VCrGeC (#164)
functional: r²SCAN
maximum atomic magnetic moment μ_max: 2.00 μ_B
μ_0M: 0.00 T
absolute DOS spin polarization at E_F: 0.00 %
min(E_non-FM) − E_FM: -71 meV per magnetic atom